At the PBEsol+SOC level, Ge substituting for Mn in YMn3Al4O12 (space group Im-3) (1 in 6) (remark: not the ground state) shows a net spin magnetic moment per cell of 20.9 Bohr magnetons, a maximum site-projected spin moment of 4.354 Bohr magnetons and a maximum on-site orbital magnetic moment (absolute value) of 0.023 Bohr magnetons.

At the LDA level, a nanosheet of Ta$_2$WMoO$_{11}$ (space group R3m) (1-layer slab) (remark: doubtful) shows an electron affinity (EA) of 6.37 eV.

According to r2SCAN+SOC, a neutral Al$_\text{Hf}$ center in HfAlC$_2$ (space group P4/mmm) (simulation box of 32 atoms) has an average DOS within approximately ±0.4 eV of the Fermi level of 0.495 states/eV per atom.

According to r²SCAN, a Cd$_3$S$_2$Se(010) slab (space group Cc) (t$_{film}$ = 10.9 Å) has an IP of 6.10 eV.

At the r2SCAN-L level, VWMoPd (space group I4mm) (remark: doubtful: the average over energy may be far from the value at the Fermi level itself, and can even change the other way) shows an average DOS within approximately ±0.4 eV of the Fermi level of 0.721 states/eV per atom.

At the r²SCAN level, Cs$_4$O$_5$At (space group I4) shows an average DOS within approximately ±0.4 eV of the Fermi level of 0.275 states/eV per atom.

At the LDA level, Pb substituting for In (site 1 of 2) in ScIn4GaN6 (space group P3) (1 in 12) (remark: doubtful: it includes the strain energy of another functional's geometry) shows an energy of substitution of 1.89 eV.

At the GGA-PBEsol level, a nanosheet of SnSe shows an electron affinity (EA) of 3.52 eV.

At the PET-MAD-S 1.6 (machine-learned potential) level, a Pb$_2$CdS$_3$(100) slab (space group Immm) (t$_{film}$ = 8.0 Å) shows a surface energy per unit area of 0.41 J/m2.

At the HISS level, a SrTiF$_6$(11$\bar{2}$0) slab (space group R$\bar{3}$m) (t$_{film}$ = 10.7 Å) shows a calculated band gap of 7.50 eV.

At the MS1 level, a neutral Ti$_\text{Nb}$ center (site 2 of 5) in TiNb$_{14}$Al (space group P4/mmm) (simulation box of 32 atoms) shows an average DOS within approximately ±0.4 eV of the Fermi level of 1.211 states/eV per atom.

According to r²SCAN, a neutral F$_\text{i}$ center in Ga$_6$AsSb$_5$ (space group C2) (simulation box of 36 atoms) has a maximum displacement of a host atom from its unrelaxed position of 0.331 Å.

According to GGA-PBEsol, Zr$_2$Zn$_2$GaAl (space group P$\bar{6}$m2) has a bulk elastic modulus of 123 GPa.

According to HISS, a Fe$_\text{Mn}$ center (4-fold site) in Mn$_5$NiS$_8$ (space group I$\bar{4}$m2) (sublattice concentration 1/10) has a net spin magnetic moment per cell of 19 Bohr magnetons and a maximum site-projected spin moment of 4.058 Bohr magnetons.

According to HSE06+D3(BJ), ZrSn$_3$S$_7$Se (space group P3m1) has a calculated widest band gap in the vicinity of the Fermi level of 1.418 eV and a calculated HOMO-LUMO gap of 1.418 eV.

At the PET-MAD-S 1.6 (machine-learned potential) level, TlAt (space group Fm$\bar{3}$m) shows a cell volume per atom of 46.8 Å³ per atom.

According to HSE, BaSr$_2$CaS$_4$ (space group Cmmm) has a bulk elastic modulus of 51 GPa.

According to HSE, a Mn$_\text{Zr}$ center (8-fold site) in Zr$_3$GeO$_8$ (space group I$\bar{4}$2m) (sublattice concentration 1/6) has a calculated HOMO-LUMO gap of 1.477 eV, a net spin magnetic moment per cell of 3 Bohr magnetons and a maximum site-projected spin moment of 3.248 Bohr magnetons.

According to r2SCAN+rVV10, a Br$_\text{I}$ center in Cr$_2$Se$_2$ClI (space group Pmm2) (sublattice concentration 1/4) has a net spin magnetic moment per cell of 24 Bohr magnetons and a maximum site-projected spin moment of 3.016 Bohr magnetons.

At the SevenNet-l3i5 (machine-learned potential) level, an In$_2$PAs(010) slab (space group Cm) (t$_{film}$ = 6.3 Å) shows a surface energy per unit area of 0.52 J/m2.

According to GGA-PBEsol, Mg$_4$NiB$_{15}$ (space group Cm) (intermediate pair) (remark: doubtful) has a pair interaction energy (negative = attractive) of -0.444 eV.

According to HSE, a neutral In vacancy in YSc2InN4 (space group Cmmm) (32-atom cell) (remark: doubtful: the run may have ended in a false, metastable or unconverged electronic or spin state) has a calculated widest band gap in the vicinity of the Fermi level of 0.800 eV, a calculated HOMO-LUMO gap of 0.000 eV and a maximum site-projected spin moment of 0.498 Bohr magnetons.

According to SG4, the (11-20) surface of LaHfAu2Ga2 (space group P-6m2) (8.9 Å film) (remark: doubtful: it includes the strain energy of another functional's geometry) has a surface energy per unit area of 1.62 J/m2.

At the HSE level, the (100) surface of LaPtGa3 (space group I4mm) (10.8 Å film) shows an E$_{vac}$ − E$_F$ of 4.03 eV.

At the r2SCAN+SOC level, a TaRu$_3$Al$_2$(110) slab (space group P4/mmm) (t$_{film}$ = 4.3 Å) shows an average DOS within approximately ±0.2 eV of the Fermi level of 1.134 states/eV per atom.

At the EAM (force field) level, Pd6Au2Ag (space group C2/m) shows a bulk elastic modulus of 174 GPa.

According to HSE, a neutral Ta$_\text{Ca}$ center in CaTa$_2$O$_6$ (space group C2/m) (36-atom supercell, referenced to the pure elements) (remark: doubtful: it includes the strain energy of another functional's geometry) has an E$_f$ of 6.64 eV.

At the HSE06+D3(BJ) level, a nanosheet of rhombohedral CrI$_3$ (2 layers thick) shows a maximum site-projected spin moment of 3.321 Bohr magnetons.

According to LDA, an YWO$_4$(010) slab (space group C2/c) (t$_{film}$ = 10.9 Å) (remark: doubtful: it includes the strain energy of another functional's geometry) has a surface energy per unit area of 1.19 J/m2.

At the GGA-PBEsol level, Cs$_2$Ga$_2$As$_2$O (space group C2/m) shows a Hill shear modulus of 20.23 GPa, a Young's modulus (Voigt–Reuss–Hill average) of 49.64 GPa, a Hill-averaged Poisson ratio of 0.227, a longitudinal sound velocity v$_l$ (polycrystalline) of 3.304 km s⁻¹ and an aggregate shear-wave velocity V$_S$ of 1.965 km s⁻¹.

According to LDA, Au$_2$BrI (space group P4$_2$cm) has a calculated band gap of 1.22 eV.

According to optPBE-vdW, a Ni$_\text{Al}$ center (next to 3 P and 1 Sb) in Ga$_3$AlP$_3$Sb (space group P3m1) (sublattice concentration 1/6) (remark: doubtful: the moment doesn't fit the electron count, so bands are partly filled on this k-mesh) has a net spin magnetic moment per cell of 1.491 Bohr magnetons and a maximum site-projected spin moment of 0.730 Bohr magnetons.